DFT results

## LiSrBS3 (Pnma)
r2SCAN shifted to the HSE06 gap results
index of refraction along a at a wavelength of 589 nm: 2.15
n (E ∥ b, λ = 589 nm): 2.28
refractive index along the c axis at 589 nm: 2.12

## K2TlCrI6 (R-3)
r2SCAN+U+rVV10 shifted to the HSE06 gap results
n⊥c (λ = 589 nm): 2.50
refractive index along the c axis at 589 nm: 2.80

## Rb2KAgCl4 (Cmcm)
r2SCAN+rVV10 shifted to the HSE06 gap results
index of refraction along a at a wavelength of 589 nm: 1.65
n (E ∥ b, λ = 589 nm): 1.64
refractive index along the c axis at 589 nm: 1.62

## LuAP (Cmcm)
r2SCAN shifted to the HSE06 gap results
index of refraction along a at a wavelength of 589 nm: 1.84
n (E ∥ b, λ = 589 nm): 1.84
refractive index along the c axis at 589 nm: 1.83
observed: LuAlO3 (Pnma): refractive index 1.94 (298 K, Ce-activated), refractive index 1.94 (single crystal, at 365 nm, Ce-activated)

## SrCa2BiN (P4/mmm)
r2SCAN shifted to the HSE06 gap+SOC results
n⊥c (λ = 589 nm): 3.31
refractive index along the c axis at 589 nm: 3.42

## CsPbFe2Br8 (Cm)
r2SCAN+U+rVV10 shifted to the HSE06 gap results
n (λ = 589 nm, E at 23° to c): 1.93
n (λ = 589 nm, E at 16° to b): 2.03
refractive index at 589 nm in a direction 35° from the a axis: 2.07

## AcGaSe3 (C2/m)
r2SCAN+rVV10 shifted to the HSE06 gap results
n (λ = 589 nm, E at 29° to c): 2.72
n (E ∥ b, λ = 589 nm): 2.83
refractive index at 589 nm in a direction 30° from the a axis: 2.88

## AgCrBr4 (P2/m)
r2SCAN+U+rVV10 shifted to the HSE06 gap results
refractive index at 589 nm in a direction 24° from the a axis: 2.70
n (λ = 589 nm, E at 25° to c): 2.34
n (E ∥ b, λ = 589 nm): 2.63